Computed values

## bond-breaking step HCOOH* → COOH* + hydrogen adatom on molybdenum (321) with a preadsorbed CH2CHCH2 density of 2.7 nm⁻², 1.11 nm² cell
RPBE//rev-vdW-DF2 results
remark: the barrier may be too high, as the path starts above the reactants' lowest state; any barrier to entering the layer is left out
ETS relative to the gas-phase reactant: 0.09 eV

## bare Si0.5Ge0.5(100), with buckled dimers (p(2×2)), O atom (bonded to C) of intact adsorbed CO2, coverage 0.82 per nm²
r2SCAN on r2SCAN+rVV10 geometries results
remark: one random arrangement of the alloy
ground-state QTAIM charge of O: -1.15 e